Calculated properties

Q: What does PBEsol give for Na3LiBr2Cl2 (Cmm2) (remark: doubtful: it includes the strain energy of another functional's geometry)?
A: The ΔE_mix vs. P-43m Na3LiBr4 and P-43m Na3LiCl4 is 2.673 meV/atom.

Task: estimate the PBE+D3(BJ) result for a nanosheet of 3R-NbSe2 (3L).
Answer: energy of cleavage 0.64 J/m²